Calculated properties

GGA-PBE predicts that ordered Zr0.25Ti0.75O2(100) surface (Cmmm) (slab thickness = 9.9 Å) has a conduction band minimum below the vacuum level of 5.77 eV.

r²SCAN gives a sheet of 1T-PtSe2 (P-3m1) (2 layers) a conduction band minimum below the vacuum level of 4.69 eV.

PBE+D3(BJ) gives a two-dimensional structure of ordered SnS1.5Se0.5 (Pmc2_1) (1L) (remark: doubtful) a conduction band minimum below the vacuum level of 5.33 eV.

SCAN gives rutile-type CaBr2(001) surface (P4_2/mnm) (slab thickness = 4.4 Å) a conduction band minimum below the vacuum level of 2.32 eV.

r2SCAN+rVV10 predicts that ordered CdS0.5Se0.5(110) surface (P4/mmm) (slab thickness = 11.1 Å) has a conduction band minimum below the vacuum level of 4.89 eV.

GGA-PBE predicts that orthorhombic NaBF4(001) surface (slab thickness = 3.5 Å) has a conduction band minimum below the vacuum level of 1.83 eV.

r²SCAN predicts that vacancy-ordered double perovskite Cs2SnI6(111) surface (slab thickness = 20.0 Å) has a conduction band minimum below the vacuum level of 5.28 eV.

HSE03 gives a two-dimensional structure of CrCl3 (C2/m) (2L) a conduction band minimum below the vacuum level of 4.60 eV.

HSE predicts that a two-dimensional structure of InSe has a conduction band minimum below the vacuum level of 4.14 eV.

HSE predicts that the (11-20) surface of CuPt-ordered In2AsSb (R3m) (8.9 Å film) has a conduction band minimum below the vacuum level of 3.73 eV.

GGA-PBE gives a neutral Se-on-S antisite (site 3 of 3) in a sheet of Pt4SeS7 (36-atom cell) (remark: doubtful) a conduction band minimum below the vacuum level of 4.65 eV.

PBE+D3(BJ) predicts that a two-dimensional structure of ordered W0.5Mo0.5S2 (Pmmn) (1L) has a conduction band minimum below the vacuum level of 3.98 eV.